Computed values

At the r²SCAN level, CaB8O6 (P-3, No. 147) shows a magnetic moment of 0.0 μB/atom. According to HSE06, LiBeBN2 (Pmm2) has a calculated energy band gap of 3.4 eV. According to r²SCAN, ZrHgTeO6 (P312, No. 149) has an E_form of -1.7 eV atom⁻¹. According to HSE06, Li3RbCl4 (C2/m, No. 12) has a calculated energy band gap of 6.8 eV. According to r2SCAN with spin-orbit coupling, ScCdRbTe3 (Cmcm, No. 63) has an electronic band gap E_g at the r²SCAN+SOC level of 1.11 eV. According to r2SCAN+rVV10, Cs2Se3S2 (P212121, No. 19) has an E_form of -0.8 eV atom⁻¹. According to r2SCAN+rVV10, MgSc2Te2Br4 (C2/m) has a cell volume per atom of 29 Å^3/atom. According to r²SCAN, RaSbO3 (Fm-3m, No. 225) has an E_form of -2.1 eV atom⁻¹.